Calculated properties

compound & system & functional & remark & result \\
\hline
Te_Se + V_Se (same atomic plane) in a free-standing 2H-WSe2 ML & - & r²SCAN+rVV10 & - & most stable charge with Fermi level in mid gap 0.00 e \\
Ni adsorbed on free-standing single-layer 2H-MoS2 with 2% biaxial compressive strain & - & HSE06 & - & most stable charge with Fermi level in mid gap 0.00 e; highest stable charge 1 e; lowest stable charge 0.00 e \\
cubic gallium phosphide & lithium at the gallium position, with the pure elements as reservoirs & HSE06 & not checked against measurements & most stable charge with Fermi level in mid gap -2 e; formation energy with Fermi level at valence band top (charge -1) 2.83 eV; formation energy with Fermi level at valence band top (charge -2) 3.36 eV \\
substitutional P on the O site in freestanding BiOCl monolayer & - & r²SCAN+rVV10 & a further charge may be stable & most stable charge with Fermi level in mid gap 2 e \\
Ni adsorbed on free-standing single-layer 2H-WS2 with 2% biaxial compressive strain & - & r²SCAN+rVV10 & - & most stable charge with Fermi level in mid gap 0.00 e \\
vanadium-for-tin substitution in an isolated 1T-phase SnS2 monolayer & - & r²SCAN+rVV10 & - & most stable charge with Fermi level in mid gap 0.00 e \\
substitutional NO on the Se site in freestanding single-layer 1T-PtSe2 & - & dielectric-dependent range-separated hybrid r²SCAN & - & most stable charge with Fermi level in mid gap 0.00 e; highest stable charge 1 e; lowest stable charge -1 e \\
N-site Mo substitutional in a freestanding hexagonal BN sheet & - & rev-vdW-DF2 & - & most stable charge with Fermi level in mid gap 0.00 e \\
hexagonal germanium dioxide & phosphorus at the oxygen position, with the pure elements as reservoirs & rev-vdW-DF2 with HSE06 band edges & an unsure finite-size correction; not checked against measurements & most stable charge with Fermi level in mid gap 3 e \\
adjacent oxygen substituents on two tellurium sites of the same plane in free-standing monolayer 2H-MoTe2 & - & rev-vdW-DF2 & - & most stable charge with Fermi level in mid gap 0.00 e \\